## first saddle point on the pathway for aqueous-phase Si–N cleavage by H3PO4 in a Si(NH2)3–NH2 cluster representing silicon nitride, no further explicit waters, etchant at 1 mol/L, associative path; at this point: Si-O forms and H transfer
ωB97M-V/SMD//B3LYP-D4 results
Wiberg bond index (WBI) for the Si-N bond to the departing group: 0.52
q_IAO(central Si): 1.76 e
charge of the departing N atom in the intrinsic atomic orbital basis: -0.77 e
Wiberg bond index of the forming Si–O bond: 0.12

## W (Im-3m), (322) surface plane, unreconstructed, vicinal to (211)
LDA on rescaled PBEsol geometries results
remark: not checked against measurements
work function Φ: 4.45 eV
expt.: W (Im-3m): work function = 4.54 eV (clean, bulk)

## Ba/W co-substituted Pca2₁ Hf0.5Zr0.5O2 (Ba on 6.25% of cation sites, W on 6.25% of cation sites), stress-free, one quasi-random Hf14Zr14Ba2W2O64 cell, single domain, axis 1 the long one and 3 along the polarization as counted from fluorite
hybrid DFT (HSE06) results
remark: not checked against measurements
thin-film piezoelectric coefficient d33,f along c, substrate-clamped: -6.65 pm/V

## amorphous InGaZnO4 surface with 6.9 OH groups per nm², band of the O-H stretch of hydrogen-bonded OH bonded to Ga and In (one mode per cell) at the reacting site before the step O-SiH2(NHtBu)* + H2O → O-SiH2(OH)* + tBuNH2 (earlier: SiH2(NHtBu)2 binds at O-H and loses NHtBu as tBuNH2), 1.2 nm² cell
DFT (PBEsol) results
remark: such values missed their lab check in r2SCAN+rVV10; one small patch, and a learned potential made the glass
ν̃_harm: 2741 cm⁻¹

## decomposition Al(C2H5)Cl2* → AlCl2* + C2H5* on CuAl(001) in its η2 phase (Al/Cu-terminated, axes b < c < a)
r²SCAN+rVV10//rev-vdW-DF2 results
remark: the same calculation in rev-vdW-DF2 missed its lab check
Ea from the adsorbed reactant: 0.67 eV
ETS − E(gas-phase reactant): -1.65 eV

## interstitial C defect in the near-interface region of a SiO2/4H-SiC(1-100) stack, 5.7 Å into the amorphous SiO2 from interface 1, bonded to 1 O + 1 Si at charge +2, bonded to 1 O + 2 Si at charge -2
TASK results
remark: one site in one model; a metastable level in HSE06; includes a wider rearrangement of the stack; its depth differs with its charge; the same calculation in HSE06 missed its lab check
ε(+2/+1) − E_VBM, 4H-SiC: 0.17 eV

## H-covered InN(0001) surface with (2×2) periodicity and N adatoms, reaction Ga(CH3)3(g) + H* → Ga(CH3)2* + CH4(g) (exchange with a surface group; the molecule's C atom bonds to the surface group's H atom, and the rest of the molecule stays on the surface) at a surface N adatom, 1.30 nm² cell
transition-state theory on r²SCAN+rVV10 results
remark: not checked against measurements
log10 of the rate in s⁻¹ per unoccupied site for gas-phase reactant at 1 Torr crossing the barrier at 400 °C: 3.8
log10 of the rate in s⁻¹ per unoccupied site for gas-phase reactant at 1 Torr crossing the barrier at 550 °C: 3.3
log10 of the rate in s⁻¹ per unoccupied site for gas-phase reactant at 1 Torr crossing the barrier at 700 °C: 3.0
log10 k (s⁻¹) for barrier crossing starting from an intermediate, 400 °C: 0.7
log10 k (s⁻¹) for barrier crossing starting from an intermediate, 550 °C: 3.0
log10 k (s⁻¹) for barrier crossing starting from an intermediate, 700 °C: 4.6

## MgO (Fm-3m), Zr-on-Mg substitution, charge +1, 1 unpaired electron, no free-carrier scattering, 1e20 defects/cm³
HSE06 (partly with r²SCAN force constants) + T-matrix and Boltzmann transport results
remark: the same calculation in r2SCAN missed its lab check on dopants that give free carriers; the defect's scattering is probably a little low; leaves out scattering by the defect's spin or reorientation
⟨τph-def⁻¹⟩ at 2 THz: 0.95 ns⁻¹
⟨τph-def⁻¹⟩ at 3 THz: 5.4 ns⁻¹
⟨τph-def⁻¹⟩ at 4 THz: 29 ns⁻¹
⟨τph-def⁻¹⟩ at 6 THz: 180 ns⁻¹
⟨τph-def⁻¹⟩ at 8 THz: 89 ns⁻¹
⟨τph-def⁻¹⟩ at 12 THz: 170 ns⁻¹